Computed values

formula & space group & case & theory & remark & result & measured \\
\hline
LaInTe2 & No. 160 & uniaxial strain ∥ [11-20]: +2% & r²SCAN & - & unit cell dimension c 24.55 Å; ρ_calc 5.491 g/cc; ⟨dNN⟩ 3.272 Å; shortest Te nearest-neighbour distance 3.214 Å; largest Te–ligand distance in the first coordination shell 3.629 Å; average transverse strain -0.630 % & - \\
SrCa2Si & P4/mmm & - & HSE06 & - & cell volume per atom 34.8 Å3/atom & - \\
InGa2Al2P5 & No. 119 & - & HSE06 & - & cell volume per atom 21.4 Å3/atom & - \\
Sc4PdHg & P4/mmm & - & r²SCAN & - & heat of formation -0.45 eV atom⁻¹ & - \\
ZnHgTi2O6 & No. 146 & - & LDA & - & calculated energy band gap 2.44 eV & - \\
NaAgNb6O16 & C2 & - & r²SCAN & doubtful & hole eff. mass (directional harmonic avg.) 3.632 m0 & - \\
Sn2GeSi & R3m & +3% biaxial strain in the (0001) plane & r²SCAN & - & cell volume per atom 29.3 Å3/atom & - \\
Na3MoO3F3 & R3 & -4.5% biaxial strain in the (0001) plane & GGA-PBEsol & - & lowest zone-centre optic mode frequency (negative when imaginary) 133.5 cm⁻¹; mean electronic dielectric constant ε∞ 2.598; zero-frequency electronic refractive index (directional average) 1.612; ne − no -0.097 & - \\
rhombohedral Bi2Te3 & R-3m & - & LDA & doubtful: the gap is so narrow that the bands may be crossed or inverted & calculated lowest direct bandgap 0.139 eV & smallest direct gap = 0.18 eV \\
LiHfNO & No. 187 & - & LDA & - & effective mass of electrons 0.58 m0 & - \\
Si4C3Ge & No. 121 & P = 2.5 GPa & TM & - & cell volume per atom 12.2 Å3/atom & - \\
In3TeSeS & No. 156 & - & GGA-PBEsol & - & incompressibility 53 GPa & - \\
Cs3RbAu2P2 & No. 6 & biaxial ε∥ = -1.5%, (001) plane & r²SCAN & - & largest P–ligand distance in the first coordination shell 2.402 Å & - \\
ZnPt5 & No. 12 & - & GGA-PBEsol & - & Debye temperature (elastic) 265.6 K & - \\
NaLi2AcP2 & No. 164 & - & LDA & without LO-TO splitting & maximum zone-center phonon frequency (no LO-TO splitting) 385 cm⁻¹ & - \\
TiAl5 & C2/m & - & r²SCAN & - & average Ti-site bond length (12 nearest neighbors) 2.827 Å & - \\